crystal & space group & case & functional & closest Br-Al contact [Å] & closest Br-Ni contact [Å] & distance from Br to the nearest ideal Al lattice site [Å] & bromine hopping distance [Å] \\
\hline
Ni2Al3 & P-3m1 & Br_i migration, Br sits on an Ni site and kicks that Ni out at equilibrium, highest saddle for migration in the (001) plane, coordination 8 Al, 5 Ni & r2SCAN meta-GGA & 2.48 & 2.50 & 2.15 & 1.33 \\